First-principles data

r²SCAN predicts that a neutral Ni-on-As antisite defect (Ni<sub>As</sub>) in orthorhombic NiRb<sub>2</sub>As<sub>2</sub> in Cmcm (30-atom cell, μ<sub>i</sub> = μ<sub>i</sub>(pure element)) has a formation energy of 3.51 eV.